First-principles data

cadmium mercury zinc sulfide Cd2Hg2ZnS5 (I-4m2) | r2SCAN-L (remark: doubtful: it includes the strain energy of another functional's geometry) | formation energy -0.55 eV per atom
CoNiSi (Pnma), (001) surface, 14.0 Å film | LDA (remark: doubtful: it includes the strain energy of another functional's geometry) | surface energy σ 2.78 J/m2